First-principles data

Calculations on tetragonal (P42/nmc) HfO2 with Sn on 3.12% of the cation sites (stress-free, one quasi-random Hf31SnO64 cell) with HSE06 on r²SCAN+rVV10 geometries (remark: the same calculation in r2SCAN+rVV10 missed its lab check) yield an energy relative to the polar orthorhombic Pca2_1 phase of 72.9 meV per formula unit.